DFT results

Compound; System; Method; Result
O-deficient, C-doped monoclinic HfO₂ (P21/c), 1.56% of anion sites holding C and 1.56% of O sites empty for charge neutrality; stress-free, Hf32CO62 cell; r2SCAN+rVV10; "ECN(Hf) 6.6; average length of bonds to Hf 2.126 Å; ECN(O) 3.4; average length of bonds to O 2.127 Å; ECN(C) 3.9; average length of bonds to C 2.140 Å"
non-polar orthorhombic (Pbcn) HfO2 with Se on 3.12% of the anion sites; stress-free, Hf32O62Se2 cell; r2SCAN+rVV10; "ECN(Hf) 5.6; average length of bonds to Hf 2.086 Å; ECN(O) 2.9; average length of bonds to O 2.086 Å; ECN(Se) 3.8; average length of bonds to Se 2.600 Å"